Simulation summary

Na₄UPu₃Se₈ (No. 166) | r2SCAN+rVV10 | volume 26.4 A^3/atom
YSc₅Rh₄ (No. 123) | r2SCAN | Y 4d orbital occupancy per atom 2.3 | centre of gravity of the occupied Y 4d states with respect to the Fermi energy -0.96 eV | Sc 3d orbital occupancy per atom 1.7 | centre of gravity of the occupied Sc 3d states with respect to the Fermi energy -2.41 eV | Rh 4d orbital occupancy per atom 8.4 | centre of gravity of the occupied Rh 4d states with respect to the Fermi energy -2.95 eV